{"formula": "tetragonal TiSrO3", "case": "Sr monovacancy, charge -1, spin 1/2, about C1 symmetry, nucleus: Sr with 12 O at 2.63 to 2.88 Å, 2.78 Å from the atom with the most spin", "xc": "PBEsol on HSE06 geometries", "remark": "this charge is never the stable one; some of the distortion may be the host's own; the isotropic part lacks core polarization", "isotropic ⁸⁷Sr hyperfine coupling constant [MHz]": 0.88, "axial hyperfine constant b(⁸⁷Sr) (with A∥ = a + 2b) [MHz]": -0.05}